Within PBEsol, TiPdCu2 [Pmmn] (remark: without LO-TO splitting) is found to have a highest phonon wavenumber at q = 0 (without LO–TO splitting) of 261 cm-1.
tetragonal CdZnGeS$_{4}$ [I$\bar{4}$] was studied in r2SCAN, where its harmonic average of the effective mass of holes over crystal directions equals 0.551 mₑ.
KRhSe2 [P-3m1] was studied in r2SCAN+D3(BJ)-ATM, where its CBM effective mass equals 0.37 mₑ.
AgLaTe2 [R-3m] was studied in DD-RSH-CAM, where its theoretical energy band gap equals 1.63 eV.
Within r2SCAN+SOC, monoclinic In$_{4}$AsPSb$_{2}$ [Cm] (under +2.4% shear between [010] and [100]) (remark: doubtful: the gap is so narrow that the bands may be crossed or inverted) is found to have a theoretical energy band gap of 0.02 eV.
half-Heusler TiPdSn was studied in r2SCAN, where its lattice parameter a equals 6.176 Å, its density equals 7.697 g/cm^3 and its mean NN distance equals 2.674 Å.
Within PBEsol, RuNi2Cu [P-6m2] (-1.5% uniaxial strain along [1-100]) is found to have a λ$_{e}$-ph of 0.271 and an electronic mean free path ℓ at 300 K of 8.054 nm.
rhombohedral Ga$_{7}$P$_{3}$N$_{2}$Sb$_{2}$ [R3m] was studied in r2SCAN, where its formation energy equals -0.13 eV atom⁻¹.